First-principles data

With DFT-r2SCAN, we obtain for polar orthorhombic (Pca21) ZrO2 with Y on 6.25% of the cation sites and compensating vacancies on 1.56% of the O sites (zero stress, single Zr30Y2O63 SQS, homogeneous polarization switching via Pbcm, O ions crossing the cation planes) (remark: the same calculation in r2SCAN+rVV10 missed its lab check; real films switch at far lower fields) an intrinsic coercive field for forward switching, from the steepest slope of the energy path of 15.9 MV/cm and a backward-switching intrinsic E_c, from the steepest gradient of the energy–polarization path of 15.1 MV/cm.

Calculations on an O atom (bonded to 2 In and 1 Ga at 1.86 to 2.13 Å) in amorphous InGaZnO4 quenched at 270 K/ps (sample 3, generated by quenching, no defect introduced) with DFT-r2SCAN (remark: such values missed their lab check; a learned potential made the glass) yield a ¹⁷O quadrupole coupling constant (C_Q) of 4.65 MHz and a quadrupolar asymmetry of 0.53.

With DFT-HSE06, we obtain for a hydrogen–silicon defect pair (H_{i}–Si_{Al}) in alpha-aluminum oxide (R-3c, rhombohedral) (charge -1, spin 1/2, about C3 symmetry, nucleus: Al with 6 O at 1.78 to 1.99 Å, 3.94 Å from the atom with the most spin, mean of 3 alike) (remark: the isotropic part lacks core polarization) a smallest-magnitude principal value of the ²⁷Al hyperfine tensor of 4.49 MHz, a principal ²⁷Al hyperfine coupling of second-largest magnitude of 5.08 MHz and a largest-magnitude principal value of the ²⁷Al hyperfine tensor of 6.28 MHz.

Calculations on an O atom (bonded to 2 In, 1 Ga and 1 Zn; 2.68 Å from the defect) at interstitial H (charge +1; as a hydroxyl; nearest metals Ga at 2.3 Å, Zn at 2.4 Å, Zn at 2.5 Å, Zn at 2.6 Å and In at 3.1 Å) in amorphous phase of In-Ga-Zn-O with 1:1:2 cation stoichiometry with DFT-r2SCAN (remark: such values missed their lab check; a learned potential made the glass) yield a ¹⁷O quadrupole coupling constant (C_Q) of 1.59 MHz and a quadrupolar asymmetry of 0.33.